Relaxed structures from a DFT study of acetic acid adsorbed on AlN(10-10), with one NH2 on each top Al and one H on each top N

They can include metastable forms and reference structures, such as a clean host or a free molecule. Learned potentials proposed many of the starting structures, and made any amorphous part.

A slab (Al48C2H40N60O2), relaxed in r2SCAN+rVV10 with the first 72 atoms held:
152
Lattice="10.556 0 0 -4.6852 8.7729 0 0 0 35" pbc="T T F"
H 1.182 0.505 5
H 3.92 1.971 5
H 6.657 3.428 5
H -1.161 4.895 5
H 1.577 6.352 5
H 4.315 7.818 5
H 2.739 0.37 5.476
H 5.476 1.83 5.475
H 8.215 3.294 5.476
H 0.396 4.754 5.475
H 3.135 6.218 5.476
H 5.872 7.679 5.476
N 1.778 0.233 5.77
N 4.515 1.695 5.77
N 7.253 3.156 5.771
N -0.566 4.62 5.77
N 2.173 6.081 5.771
N 4.91 7.544 5.77
H 8.093 1.277 6.665
H 0.274 2.738 6.665
H 3.012 4.201 6.665
H 5.75 5.662 6.665
H -2.068 7.125 6.665
H 0.67 8.586 6.665
Al 1.391 0.721 7.49
Al 4.128 2.183 7.49
Al 6.866 3.645 7.49
Al -0.952 5.107 7.49
Al 1.786 6.569 7.49
Al 4.524 8.031 7.49
N 8.298 0.921 7.607
N 0.48 2.384 7.607
N 3.218 3.846 7.607
N 5.955 5.308 7.607
N -1.863 6.77 7.607
N 0.875 8.232 7.607
N 3.023 0.95 8.423
N 5.761 2.412 8.423
N -2.057 3.875 8.423
N 0.681 5.337 8.423
N 3.418 6.799 8.423
N -4.4 8.261 8.423
Al 6.633 0.752 8.457
Al 9.371 2.214 8.457
Al 1.553 3.676 8.457
Al 4.29 5.138 8.457
Al 7.028 6.6 8.457
Al -0.79 8.062 8.457
Al 0.003 0.001 10.213
N 6.924 0.212 10.232
Al 2.741 1.463 10.213
N -0.894 1.674 10.232
Al 5.479 2.925 10.213
N 1.843 3.136 10.232
Al -2.339 4.387 10.213
N 4.581 4.598 10.232
Al 0.398 5.849 10.213
N -3.237 6.06 10.232
Al 3.136 7.311 10.213
N -0.499 7.522 10.232
Al 5.278 0.001 11.131
N 1.648 0.213 11.116
Al 8.016 1.463 11.131
N 4.386 1.676 11.116
Al 0.198 2.925 11.131
N 7.124 3.138 11.116
Al 2.936 4.387 11.131
N -0.695 4.6 11.116
Al 5.673 5.849 11.131
N 2.043 6.062 11.116
Al -2.145 7.311 11.131
N 4.781 7.524 11.116
Al 1.366 0.729 12.906
N 8.295 0.943 12.92
Al 4.108 2.193 12.904
N 0.474 2.405 12.919
Al 6.848 3.659 12.904
N 3.214 3.869 12.919
Al -0.972 5.118 12.906
N 5.954 5.334 12.919
Al 1.765 6.58 12.908
N -1.866 6.791 12.919
Al 4.502 8.042 12.909
N 0.872 8.254 12.922
Al 6.656 0.728 13.82
N 3.017 0.937 13.795
Al -1.17 2.192 13.825
N 5.76 2.401 13.794
Al 1.565 3.656 13.819
N -2.062 3.869 13.805
Al 4.305 5.125 13.816
N 0.672 5.331 13.809
Al -3.51 6.585 13.825
N 3.405 6.797 13.814
Al -0.775 8.036 13.818
N 6.143 8.255 13.811
Al 10.541 0.02 15.597
N 6.928 0.212 15.627
Al 2.712 1.482 15.565
N 9.65 1.675 15.616
Al 5.465 2.961 15.558
N 1.838 3.138 15.603
Al -2.347 4.418 15.579
N 4.592 4.611 15.596
Al 0.397 5.855 15.592
N -3.215 6.075 15.611
Al 3.122 7.318 15.604
N -0.482 7.518 15.617
N 1.662 0.181 16.417
N 4.387 1.67 16.39
N 7.124 3.14 16.414
N -0.682 4.569 16.439
N 2.052 6.027 16.443
N 4.786 7.505 16.436
Al 5.267 0.022 16.471
Al 0.216 2.889 16.548
Al 2.964 4.355 16.529
Al 5.702 5.836 16.534
Al 8.016 1.471 16.551
Al -2.118 7.304 16.564
H 1.446 0.604 17.337
H 4.144 2.065 17.317
H 6.889 3.478 17.356
H -0.863 4.875 17.399
H 1.916 6.242 17.446
H 4.595 7.706 17.424
N 0.537 2.266 18.22
N 3.359 3.744 18.207
N 6.021 5.357 18.267
N -1.745 6.931 18.305
N 8.033 1.184 18.353
N 0.82 8.61 18.36
H 4.275 4.039 18.54
H 6.304 0.467 18.599
H 6.972 5.5 18.589
H -0.88 6.6 18.711
H 1.081 7.659 18.725
H 8.345 0.339 18.822
H -0.21 1.925 18.806
H 1.31 2.569 18.792
H 4.666 0.116 18.86
H 5.404 5.794 18.948
H 8.153 1.97 18.978
H 2.703 3.951 18.95
H -2.374 7.17 19.058
O 3.537 7.09 19.169
O 1.501 6.189 19.359
C 2.692 6.378 19.765
H 4.078 5.228 20.944
C 3.106 5.709 21.061
H 2.364 4.986 21.395
H 3.22 6.478 21.829

A slab (Al48C2H40N60O2), relaxed in r2SCAN+rVV10 with the first 72 atoms held:
152
Lattice="10.556 0 0 -4.6852 8.7729 0 0 0 35" pbc="T T F"
H 1.182 0.505 5
H 3.92 1.971 5
H 6.657 3.428 5
H -1.161 4.895 5
H 1.577 6.352 5
H 4.315 7.818 5
H 2.739 0.37 5.476
H 5.476 1.83 5.475
H 8.215 3.294 5.476
H 0.396 4.754 5.475
H 3.135 6.218 5.476
H 5.872 7.679 5.476
N 1.778 0.233 5.77
N 4.515 1.695 5.77
N 7.253 3.156 5.771
N -0.566 4.62 5.77
N 2.173 6.081 5.771
N 4.91 7.544 5.77
H 8.093 1.277 6.665
H 0.274 2.738 6.665
H 3.012 4.201 6.665
H 5.75 5.662 6.665
H -2.068 7.125 6.665
H 0.67 8.586 6.665
Al 1.391 0.721 7.49
Al 4.128 2.183 7.49
Al 6.866 3.645 7.49
Al -0.952 5.107 7.49
Al 1.786 6.569 7.49
Al 4.524 8.031 7.49
N 8.298 0.921 7.607
N 0.48 2.384 7.607
N 3.218 3.846 7.607
N 5.955 5.308 7.607
N -1.863 6.77 7.607
N 0.875 8.232 7.607
N 3.023 0.95 8.423
N 5.761 2.412 8.423
N -2.057 3.875 8.423
N 0.681 5.337 8.423
N 3.418 6.799 8.423
N -4.4 8.261 8.423
Al 6.633 0.752 8.457
Al 9.371 2.214 8.457
Al 1.553 3.676 8.457
Al 4.29 5.138 8.457
Al 7.028 6.6 8.457
Al -0.79 8.062 8.457
Al 0.003 0.001 10.213
N 6.924 0.212 10.232
Al 2.741 1.463 10.213
N -0.894 1.674 10.232
Al 5.479 2.925 10.213
N 1.843 3.136 10.232
Al -2.339 4.387 10.213
N 4.581 4.598 10.232
Al 0.398 5.849 10.213
N -3.237 6.06 10.232
Al 3.136 7.311 10.213
N -0.499 7.522 10.232
Al 5.278 0.001 11.131
N 1.648 0.213 11.116
Al 8.016 1.463 11.131
N 4.386 1.676 11.116
Al 0.198 2.925 11.131
N 7.124 3.138 11.116
Al 2.936 4.387 11.131
N -0.695 4.6 11.116
Al 5.673 5.849 11.131
N 2.043 6.062 11.116
Al -2.145 7.311 11.131
N 4.781 7.524 11.116
Al 1.369 0.731 12.905
N 8.295 0.943 12.918
Al 4.108 2.194 12.906
N 0.476 2.406 12.918
Al 6.845 3.657 12.906
N 3.216 3.869 12.918
Al -0.974 5.118 12.906
N 5.953 5.331 12.922
Al 1.764 6.582 12.905
N -1.866 6.792 12.922
Al 4.502 8.041 12.906
N 0.871 8.255 12.92
Al 6.65 0.733 13.821
N 3.015 0.94 13.802
Al -1.17 2.194 13.821
N 5.754 2.406 13.806
Al 1.57 3.657 13.817
N -2.066 3.868 13.807
Al 4.306 5.118 13.823
N 0.673 5.332 13.805
Al -3.51 6.578 13.826
N 3.408 6.791 13.805
Al -0.773 8.042 13.823
N -4.406 8.251 13.804
Al 10.538 0.021 15.576
N 6.929 0.218 15.608
Al 2.725 1.484 15.575
N -0.89 1.679 15.606
Al 5.463 2.95 15.582
N 1.855 3.141 15.6
Al 8.2 4.401 15.585
N 4.587 4.607 15.612
Al 0.383 5.873 15.579
N -3.227 6.063 15.623
Al 3.12 7.333 15.58
N -0.494 7.532 15.618
N 1.649 0.194 16.429
N 4.387 1.657 16.424
N 7.128 3.113 16.437
N -0.683 4.572 16.416
N 2.045 6.041 16.435
N 4.783 7.504 16.419
Al 5.3 0.003 16.54
Al 0.226 2.903 16.531
Al 2.955 4.367 16.545
Al -2.131 7.301 16.541
Al 8.037 1.444 16.551
Al 5.687 5.843 16.551
H 1.43 0.542 17.371
H 4.173 2.029 17.36
H 6.93 3.458 17.385
H -0.835 4.854 17.385
H 1.85 6.357 17.39
H 4.579 7.875 17.359
N 8.428 0.915 18.254
N 0.569 2.429 18.259
N 3.338 3.853 18.254
N 6.001 5.379 18.282
N -1.753 6.89 18.316
N 0.935 8.331 18.287
H 9.359 1.16 18.581
H 1.536 2.483 18.559
H 4.284 4.041 18.571
H -0.824 7.245 18.561
H 1.906 8.275 18.573
H 6.924 5.476 18.68
H 5.131 0.037 19.034
H 7.778 1.094 19.008
H 0.006 2.864 18.981
H 2.711 4.048 19.023
H 5.366 5.669 19.015
H -2.399 7.262 19.009
H -1.601 5.513 19.054
O -1.459 4.591 19.547
C -2.158 4.601 20.684
H 8.563 2.473 20.873
O -2.874 5.524 21.013
C 8.611 3.361 21.504
H -0.943 3.391 21.938
H 7.877 3.308 22.302

A slab (Al48C2H40N60O2), relaxed in r2SCAN+rVV10 with the first 72 atoms held:
152
Lattice="10.556 0 0 -4.6852 8.7729 0 0 0 35" pbc="T T F"
H 1.182 0.505 5
H 3.92 1.971 5
H 6.657 3.428 5
H -1.161 4.895 5
H 1.577 6.352 5
H 4.315 7.818 5
H 2.739 0.37 5.476
H 5.476 1.83 5.475
H 8.215 3.294 5.476
H 0.396 4.754 5.475
H 3.135 6.218 5.476
H 5.872 7.679 5.476
N 1.778 0.233 5.77
N 4.515 1.695 5.77
N 7.253 3.156 5.771
N -0.566 4.62 5.77
N 2.173 6.081 5.771
N 4.91 7.544 5.77
H 8.093 1.277 6.665
H 0.274 2.738 6.665
H 3.012 4.201 6.665
H 5.75 5.662 6.665
H -2.068 7.125 6.665
H 0.67 8.586 6.665
Al 1.391 0.721 7.49
Al 4.128 2.183 7.49
Al 6.866 3.645 7.49
Al -0.952 5.107 7.49
Al 1.786 6.569 7.49
Al 4.524 8.031 7.49
N 8.298 0.921 7.607
N 0.48 2.384 7.607
N 3.218 3.846 7.607
N 5.955 5.308 7.607
N -1.863 6.77 7.607
N 0.875 8.232 7.607
N 3.023 0.95 8.423
N 5.761 2.412 8.423
N -2.057 3.875 8.423
N 0.681 5.337 8.423
N 3.418 6.799 8.423
N -4.4 8.261 8.423
Al 6.633 0.752 8.457
Al 9.371 2.214 8.457
Al 1.553 3.676 8.457
Al 4.29 5.138 8.457
Al 7.028 6.6 8.457
Al -0.79 8.062 8.457
Al 0.003 0.001 10.213
N 6.924 0.212 10.232
Al 2.741 1.463 10.213
N -0.894 1.674 10.232
Al 5.479 2.925 10.213
N 1.843 3.136 10.232
Al -2.339 4.387 10.213
N 4.581 4.598 10.232
Al 0.398 5.849 10.213
N -3.237 6.06 10.232
Al 3.136 7.311 10.213
N -0.499 7.522 10.232
Al 5.278 0.001 11.131
N 1.648 0.213 11.116
Al 8.016 1.463 11.131
N 4.386 1.676 11.116
Al 0.198 2.925 11.131
N 7.124 3.138 11.116
Al 2.936 4.387 11.131
N -0.695 4.6 11.116
Al 5.673 5.849 11.131
N 2.043 6.062 11.116
Al -2.145 7.311 11.131
N 4.781 7.524 11.116
Al 1.369 0.731 12.905
N 8.295 0.943 12.918
Al 4.108 2.194 12.906
N 0.476 2.406 12.918
Al 6.845 3.657 12.906
N 3.216 3.869 12.918
Al -0.974 5.118 12.906
N 5.952 5.331 12.922
Al 1.764 6.582 12.905
N -1.866 6.792 12.922
Al 4.502 8.041 12.906
N 0.871 8.255 12.92
Al 6.65 0.733 13.821
N 3.015 0.94 13.802
Al -1.17 2.194 13.821
N 5.754 2.406 13.806
Al 1.57 3.657 13.817
N -2.066 3.868 13.807
Al 4.306 5.118 13.823
N 0.673 5.332 13.805
Al -3.51 6.578 13.826
N 3.408 6.79 13.805
Al -0.773 8.042 13.823
N -4.406 8.251 13.804
Al 10.538 0.021 15.576
N 6.929 0.218 15.608
Al 2.725 1.484 15.575
N -0.89 1.679 15.606
Al 5.463 2.949 15.583
N 1.855 3.141 15.6
Al 8.2 4.401 15.585
N 4.587 4.607 15.612
Al 0.383 5.873 15.579
N -3.227 6.063 15.623
Al 3.12 7.333 15.58
N -0.494 7.532 15.618
N 1.649 0.194 16.429
N 4.387 1.657 16.424
N 7.128 3.113 16.437
N -0.683 4.572 16.416
N 2.045 6.04 16.435
N 4.783 7.504 16.419
Al 5.3 0.003 16.54
Al 0.226 2.903 16.531
Al 2.955 4.367 16.545
Al -2.131 7.301 16.541
Al 8.037 1.444 16.551
Al 5.687 5.843 16.551
H 1.43 0.541 17.371
H 4.173 2.029 17.36
H 6.93 3.458 17.385
H -0.836 4.855 17.385
H 1.849 6.357 17.39
H 4.579 7.875 17.358
N 8.427 0.914 18.253
N 0.568 2.429 18.259
N 3.338 3.853 18.254
N 6.001 5.379 18.282
N -1.752 6.889 18.316
N 0.935 8.331 18.287
H 9.358 1.16 18.583
H 1.534 2.485 18.561
H 4.284 4.042 18.571
H -0.823 7.243 18.559
H 1.906 8.272 18.574
H 6.924 5.476 18.678
H 5.131 0.036 19.034
H 7.776 1.089 19.006
H 0.003 2.862 18.982
H 2.711 4.048 19.023
H 5.367 5.671 19.015
H -2.397 7.261 19.009
H -1.603 5.512 19.055
O -1.467 4.59 19.55
C -2.163 4.61 20.688
H 8.466 2.48 20.883
O -2.87 5.54 21.017
C 8.592 3.366 21.506
H -0.94 3.346 21.885
H 7.897 3.35 22.341

A slab (Al48C2H40N60O2), relaxed in r2SCAN+rVV10 with the first 72 atoms held:
152
Lattice="10.556 0 0 -4.6852 8.7729 0 0 0 35" pbc="T T F"
H 1.182 0.505 5
H 3.92 1.971 5
H 6.657 3.428 5
H -1.161 4.895 5
H 1.577 6.352 5
H 4.315 7.818 5
H 2.739 0.37 5.476
H 5.476 1.83 5.475
H 8.215 3.294 5.476
H 0.396 4.754 5.475
H 3.135 6.218 5.476
H 5.872 7.679 5.476
N 1.778 0.233 5.77
N 4.515 1.695 5.77
N 7.253 3.156 5.771
N -0.566 4.62 5.77
N 2.173 6.081 5.771
N 4.91 7.544 5.77
H 8.093 1.277 6.665
H 0.274 2.738 6.665
H 3.012 4.201 6.665
H 5.75 5.662 6.665
H -2.068 7.125 6.665
H 0.67 8.586 6.665
Al 1.391 0.721 7.49
Al 4.128 2.183 7.49
Al 6.866 3.645 7.49
Al -0.952 5.107 7.49
Al 1.786 6.569 7.49
Al 4.524 8.031 7.49
N 8.298 0.921 7.607
N 0.48 2.384 7.607
N 3.218 3.846 7.607
N 5.955 5.308 7.607
N -1.863 6.77 7.607
N 0.875 8.232 7.607
N 3.023 0.95 8.423
N 5.761 2.412 8.423
N -2.057 3.875 8.423
N 0.681 5.337 8.423
N 3.418 6.799 8.423
N -4.4 8.261 8.423
Al 6.633 0.752 8.457
Al 9.371 2.214 8.457
Al 1.553 3.676 8.457
Al 4.29 5.138 8.457
Al 7.028 6.6 8.457
Al -0.79 8.062 8.457
Al 0.003 0.001 10.213
N 6.924 0.212 10.232
Al 2.741 1.463 10.213
N -0.894 1.674 10.232
Al 5.479 2.925 10.213
N 1.843 3.136 10.232
Al -2.339 4.387 10.213
N 4.581 4.598 10.232
Al 0.398 5.849 10.213
N -3.237 6.06 10.232
Al 3.136 7.311 10.213
N -0.499 7.522 10.232
Al 5.278 0.001 11.131
N 1.648 0.213 11.116
Al 8.016 1.463 11.131
N 4.386 1.676 11.116
Al 0.198 2.925 11.131
N 7.124 3.138 11.116
Al 2.936 4.387 11.131
N -0.695 4.6 11.116
Al 5.673 5.849 11.131
N 2.043 6.062 11.116
Al -2.145 7.311 11.131
N 4.781 7.524 11.116
Al 1.37 0.731 12.903
N 8.292 0.943 12.919
Al 4.111 2.197 12.904
N 0.476 2.406 12.919
Al 6.846 3.656 12.906
N 3.216 3.871 12.919
Al -0.973 5.118 12.908
N 5.952 5.329 12.919
Al 1.764 6.58 12.909
N -1.866 6.792 12.923
Al 4.498 8.04 12.906
N 0.872 8.254 12.92
Al 6.648 0.73 13.825
N 3.022 0.939 13.794
Al -1.172 2.194 13.819
N 5.757 2.406 13.805
Al 1.567 3.663 13.816
N -2.066 3.869 13.809
Al 4.308 5.123 13.825
N 0.668 5.335 13.814
Al 7.043 6.574 13.818
N 3.405 6.793 13.811
Al -0.767 8.039 13.82
N 6.149 8.248 13.795
Al 10.53 0.02 15.565
N 6.912 0.213 15.616
Al 2.727 1.499 15.558
N 9.656 1.676 15.603
Al 5.471 2.956 15.579
N 1.854 3.149 15.595
Al -2.341 4.393 15.592
N 4.603 4.613 15.611
Al 0.384 5.856 15.604
N -3.22 6.055 15.618
Al 3.118 7.331 15.596
N -0.495 7.523 15.627
N 1.649 0.208 16.39
N 4.386 1.678 16.413
N 7.136 3.107 16.439
N -0.686 4.564 16.442
N 2.049 6.043 16.436
N 4.795 7.492 16.417
Al 8.034 1.427 16.548
Al 0.226 2.893 16.529
Al 2.964 4.373 16.534
Al -2.156 7.332 16.471
Al 5.278 0.009 16.551
Al 5.7 5.842 16.564
H 1.406 0.603 17.317
H 4.578 7.915 17.337
H 4.151 2.016 17.356
H 6.955 3.412 17.399
H -0.822 4.78 17.445
H 1.857 6.244 17.424
N 8.356 0.804 18.22
N 0.621 2.281 18.207
N 3.283 3.894 18.267
N 6.073 5.469 18.305
N -1.917 7.148 18.361
N 0.61 8.495 18.353
H 1.537 2.576 18.541
H 4.234 4.04 18.589
H -1.118 7.777 18.599
H 6.937 5.139 18.712
H -1.658 6.196 18.726
H 7.608 0.464 18.806
H 9.13 1.106 18.791
H 0.922 7.65 18.822
H -0.035 2.487 18.949
H 2.665 4.329 18.947
H -2.757 7.428 18.86
H 5.415 0.508 18.978
H 5.444 5.711 19.058
O 0.795 5.627 19.167
O -1.24 4.726 19.357
C -0.047 4.91 19.76
H 1.386 3.857 20.981
C 0.366 4.235 21.053
H -0.321 3.434 21.323
H 0.354 4.982 21.85

A slab (Al48C2H40N60O2), relaxed in r2SCAN+rVV10 with the first 72 atoms held:
152
Lattice="10.556 0 0 -4.6852 8.7729 0 0 0 35" pbc="T T F"
H 1.182 0.505 5
H 3.92 1.971 5
H 6.657 3.428 5
H -1.161 4.895 5
H 1.577 6.352 5
H 4.315 7.818 5
H 2.739 0.37 5.476
H 5.476 1.83 5.475
H 8.215 3.294 5.476
H 0.396 4.754 5.475
H 3.135 6.218 5.476
H 5.872 7.679 5.476
N 1.778 0.233 5.77
N 4.515 1.695 5.77
N 7.253 3.156 5.771
N -0.566 4.62 5.77
N 2.173 6.081 5.771
N 4.91 7.544 5.77
H 8.093 1.277 6.665
H 0.274 2.738 6.665
H 3.012 4.201 6.665
H 5.75 5.662 6.665
H -2.068 7.125 6.665
H 0.67 8.586 6.665
Al 1.391 0.721 7.49
Al 4.128 2.183 7.49
Al 6.866 3.645 7.49
Al -0.952 5.107 7.49
Al 1.786 6.569 7.49
Al 4.524 8.031 7.49
N 8.298 0.921 7.607
N 0.48 2.384 7.607
N 3.218 3.846 7.607
N 5.955 5.308 7.607
N -1.863 6.77 7.607
N 0.875 8.232 7.607
N 3.023 0.95 8.423
N 5.761 2.412 8.423
N -2.057 3.875 8.423
N 0.681 5.337 8.423
N 3.418 6.799 8.423
N -4.4 8.261 8.423
Al 6.633 0.752 8.457
Al 9.371 2.214 8.457
Al 1.553 3.676 8.457
Al 4.29 5.138 8.457
Al 7.028 6.6 8.457
Al -0.79 8.062 8.457
Al 0.003 0.001 10.213
N 6.924 0.212 10.232
Al 2.741 1.463 10.213
N -0.894 1.674 10.232
Al 5.479 2.925 10.213
N 1.843 3.136 10.232
Al -2.339 4.387 10.213
N 4.581 4.598 10.232
Al 0.398 5.849 10.213
N -3.237 6.06 10.232
Al 3.136 7.311 10.213
N -0.499 7.522 10.232
Al 5.278 0.001 11.131
N 1.648 0.213 11.116
Al 8.016 1.463 11.131
N 4.386 1.676 11.116
Al 0.198 2.925 11.131
N 7.124 3.138 11.116
Al 2.936 4.387 11.131
N -0.695 4.6 11.116
Al 5.673 5.849 11.131
N 2.043 6.062 11.116
Al -2.145 7.311 11.131
N 4.781 7.524 11.116
Al 1.366 0.729 12.906
N 8.295 0.943 12.92
Al 4.108 2.193 12.904
N 0.474 2.405 12.919
Al 6.848 3.659 12.904
N 3.214 3.869 12.919
Al -0.972 5.118 12.906
N 5.954 5.334 12.919
Al 1.765 6.58 12.908
N -1.866 6.791 12.919
Al 4.502 8.042 12.909
N 0.872 8.254 12.922
Al 6.656 0.728 13.82
N 3.017 0.937 13.795
Al -1.17 2.192 13.825
N 5.76 2.401 13.794
Al 1.566 3.656 13.819
N -2.061 3.869 13.805
Al 4.305 5.125 13.816
N 0.672 5.331 13.809
Al -3.51 6.585 13.825
N 3.405 6.797 13.814
Al -0.775 8.037 13.818
N 6.143 8.255 13.811
Al 10.541 0.02 15.597
N 6.928 0.212 15.627
Al 2.712 1.482 15.565
N 9.65 1.675 15.616
Al 5.465 2.961 15.558
N 1.838 3.138 15.603
Al -2.347 4.418 15.579
N 4.592 4.611 15.596
Al 0.397 5.855 15.592
N -3.215 6.075 15.611
Al 3.122 7.318 15.604
N -0.482 7.518 15.618
N 1.662 0.181 16.417
N 4.387 1.67 16.391
N 7.124 3.14 16.413
N -0.682 4.569 16.439
N 2.052 6.027 16.442
N 4.787 7.505 16.436
Al 5.267 0.022 16.471
Al 0.216 2.889 16.548
Al 2.964 4.355 16.529
Al 5.702 5.836 16.534
Al 8.016 1.472 16.551
Al -2.118 7.304 16.564
H 1.446 0.604 17.337
H 4.144 2.065 17.317
H 6.89 3.478 17.356
H -0.863 4.875 17.399
H 1.916 6.243 17.445
H 4.595 7.705 17.424
N 0.538 2.266 18.22
N 3.36 3.744 18.207
N 6.021 5.357 18.267
N -1.744 6.931 18.305
N 8.033 1.184 18.353
N 0.821 8.61 18.361
H 4.276 4.039 18.54
H 6.304 0.468 18.599
H 6.973 5.501 18.588
H -0.879 6.601 18.71
H 1.081 7.659 18.727
H 8.345 0.339 18.821
H -0.21 1.925 18.806
H 1.311 2.57 18.791
H 4.666 0.116 18.86
H 5.405 5.794 18.947
H 8.154 1.97 18.978
H 2.704 3.95 18.95
H -2.373 7.169 19.058
O 3.538 7.09 19.167
O 1.502 6.189 19.359
C 2.695 6.376 19.762
H 4.104 5.264 20.954
C 3.111 5.703 21.056
H 2.391 4.947 21.364
H 3.176 6.464 21.837

A slab (Al48C2H40N60O2), relaxed in r2SCAN+rVV10 with the first 72 atoms held:
152
Lattice="10.556 0 0 -4.6852 8.7729 0 0 0 35" pbc="T T F"
H 1.182 0.505 5
H 3.92 1.971 5
H 6.657 3.428 5
H -1.161 4.895 5
H 1.577 6.352 5
H 4.315 7.818 5
H 2.739 0.37 5.476
H 5.476 1.83 5.475
H 8.215 3.294 5.476
H 0.396 4.754 5.475
H 3.135 6.218 5.476
H 5.872 7.679 5.476
N 1.778 0.233 5.77
N 4.515 1.695 5.77
N 7.253 3.156 5.771
N -0.566 4.62 5.77
N 2.173 6.081 5.771
N 4.91 7.544 5.77
H 8.093 1.277 6.665
H 0.274 2.738 6.665
H 3.012 4.201 6.665
H 5.75 5.662 6.665
H -2.068 7.125 6.665
H 0.67 8.586 6.665
Al 1.391 0.721 7.49
Al 4.128 2.183 7.49
Al 6.866 3.645 7.49
Al -0.952 5.107 7.49
Al 1.786 6.569 7.49
Al 4.524 8.031 7.49
N 8.298 0.921 7.607
N 0.48 2.384 7.607
N 3.218 3.846 7.607
N 5.955 5.308 7.607
N -1.863 6.77 7.607
N 0.875 8.232 7.607
N 3.023 0.95 8.423
N 5.761 2.412 8.423
N -2.057 3.875 8.423
N 0.681 5.337 8.423
N 3.418 6.799 8.423
N -4.4 8.261 8.423
Al 6.633 0.752 8.457
Al 9.371 2.214 8.457
Al 1.553 3.676 8.457
Al 4.29 5.138 8.457
Al 7.028 6.6 8.457
Al -0.79 8.062 8.457
Al 0.003 0.001 10.213
N 6.924 0.212 10.232
Al 2.741 1.463 10.213
N -0.894 1.674 10.232
Al 5.479 2.925 10.213
N 1.843 3.136 10.232
Al -2.339 4.387 10.213
N 4.581 4.598 10.232
Al 0.398 5.849 10.213
N -3.237 6.06 10.232
Al 3.136 7.311 10.213
N -0.499 7.522 10.232
Al 5.278 0.001 11.131
N 1.648 0.213 11.116
Al 8.016 1.463 11.131
N 4.386 1.676 11.116
Al 0.198 2.925 11.131
N 7.124 3.138 11.116
Al 2.936 4.387 11.131
N -0.695 4.6 11.116
Al 5.673 5.849 11.131
N 2.043 6.062 11.116
Al -2.145 7.311 11.131
N 4.781 7.524 11.116
Al 1.373 0.734 12.904
N 8.294 0.944 12.919
Al 4.108 2.194 12.906
N 0.478 2.409 12.919
Al 6.846 3.656 12.908
N 3.215 3.867 12.919
Al -0.974 5.117 12.909
N 5.952 5.33 12.922
Al 1.761 6.577 12.906
N -1.866 6.792 12.92
Al 4.503 8.041 12.903
N 0.869 8.253 12.919
Al 6.646 0.732 13.819
N 3.019 0.944 13.805
Al -1.171 2.201 13.816
N 5.752 2.406 13.808
Al 1.57 3.661 13.825
N 8.486 3.873 13.814
Al 4.305 5.112 13.818
N 0.667 5.33 13.811
Al -3.505 6.576 13.82
N 3.412 6.786 13.795
Al -0.775 8.041 13.825
N -4.401 8.249 13.794
Al -0.011 0.036 15.558
N 6.918 0.214 15.603
Al 2.733 1.494 15.579
N -0.883 1.687 15.595
Al 5.478 2.931 15.592
N 1.865 3.15 15.611
Al 8.202 4.393 15.604
N 4.598 4.593 15.617
Al 0.38 5.869 15.597
N -3.233 6.06 15.627
Al 3.107 7.33 15.565
N -0.511 7.523 15.616
N 1.649 0.215 16.414
N 4.399 1.644 16.439
N 7.133 3.102 16.442
N -0.689 4.58 16.436
N 2.058 6.029 16.417
N 4.782 7.518 16.39
Al 8.045 1.431 16.528
Al 0.226 2.911 16.534
Al 5.662 5.87 16.471
Al 0.611 8.737 16.548
Al 2.962 4.379 16.564
Al -2.145 7.319 16.551
H 1.841 6.452 17.337
H 4.539 7.914 17.317
H 1.414 0.553 17.356
H 4.218 1.95 17.399
H 6.996 3.318 17.445
H -0.881 4.781 17.424
N 8.441 0.818 18.206
N 0.931 8.114 18.22
N 0.545 2.432 18.267
N 3.336 4.007 18.305
N 5.901 5.684 18.36
N -2.128 7.03 18.352
H 9.356 1.114 18.539
H 1.496 2.576 18.589
H 6.7 6.314 18.599
H 4.2 3.674 18.711
H 6.162 4.733 18.726
H -1.816 6.185 18.821
H 0.182 7.77 18.803
H 1.701 8.419 18.795
H 7.785 1.02 18.95
H -0.072 2.87 18.947
H 5.061 5.963 18.86
H -2.008 7.816 18.979
H 2.707 4.245 19.058
O -1.939 4.161 19.168
O 6.58 3.262 19.357
C 7.773 3.445 19.76
H 9.173 2.304 20.934
C 8.19 2.763 21.049
H 7.46 2.02 21.365
H 8.28 3.521 21.83
